Calculated properties

Q: What does HSE give for Rh incorporated on the Ca sublattice (RhCa) in cubic CaF2 (remark: less sure for a partly filled d or f shell; the carriers may be the host's own; a charge may not be stable; the host's gap may be too narrow)?
A: The (3+/2+) defect level above the top of the valence band is 0.74 eV and the (3+/2+) defect level below the bottom of the conduction band is 8.70 eV.

Q: What does G₀W₀@r2SCAN + r2SCAN relaxation energies give for a W interstitial defect (W_i) in monoclinic HfO2 [P2_1/c] (remark: a lower state may be missing; spin-orbit coupling matters here, and is left out; less sure for a partly filled d or f shell; a charge may not be stable; the host's gap may be too narrow; not converged with the cell's size; not checked against measurements)?
A: The (1-/2-) defect level above the top of the valence band is 5.26 eV.

Task: estimate the dielectric-dependent range-separated hybrid r2SCAN result for Se-for-S substitution in suspended single-layer GeS with puckered (phosphorene-like) structure (remark: depends on the cell's size; the defect holds the carrier little better than the perfect sheet does; such values missed their lab check).
Answer: (1+/0) defect level above the top of the valence band 0.02 eV, (1+/0) defect level below the bottom of the conduction band 3.44 eV and ε(+1/0) − E_vac -6.12 eV

Q: What does HISS give for Zn incorporated on the Si sublattice (ZnSi) in 3C-SiC [F-43m] (μ_tot(q = +1) = 3 μB, μ_tot(q = 0) = 2 μB) (remark: this method missed its lab check)?
A: The (1+/0) defect level above the top of the valence band is 0.54 eV and the (1+/0) defect level below the bottom of the conduction band is 2.21 eV.